Calculated properties

amorphous SiO$_2$ surface of 4.1 OH/nm² carrying the O-WF$_5$* product of the WF$_6$ step O-H* + WF$_6$ → O-WF$_5$* + HF, reaction WF5* + H2 → WHF4* + HF, 1.45 nm² surface unit cell by HSE06-D3(BJ)//r2SCAN+rVV10 (remark: not checked against measurements; one patch of a glass that a learned potential made; the reference surface relaxed to a lower form; the slab has a lower form) → activation barrier (from the adsorbed state) 1.68 eV, transition-state energy (relative to the separated reactants) 1.61 eV, reaction energy (from the separated reactants to the adsorbed products) 1.07 eV, reaction energy (from the separated reactants to the separated products) 1.25 eV, reaction energy (from the separated reactants to the separated products, with the surface annealed) 1.16 eV, desorption energy of the gaseous product 0.19 eV
H-covered Si(001)-2×1, reaction BCl3(g) + H* → BCl2* + HCl(g) (exchange with a surface group; the two bonds swap partners) at a surface Si atom, surface cell area 2.36 nm² by ωB97M-V//r2SCAN+rVV10 with a CCSD(T) cluster correction (remark: not checked against measurements) → activation barrier (from the adsorbed state) 1.72 eV, transition-state energy (relative to the separated reactants) 1.40 eV, reverse barrier (from the adsorbed products) 1.09 eV, overall barrier (largest rise from any state to a later one, desorption included) 1.72 eV